First-principles data

* Ga2Np [Fd-3m]: PBEsol total magnetic moment per atom 1.39 Bohr magnetons per atom
* ordered Zn2.5Cd0.5BPO7 [P1]: HSE06 conduction-band effective mass 0.45 m₀
* CdHg2S3 [Cc]: PBEsol+D3(BJ) formation energy -0.44 eV per atom
* C10H10I4N2Zn [P21/c]: r2SCAN+D3(BJ)-ATM (remark: doubtful) conduction-band effective mass 5.36 m₀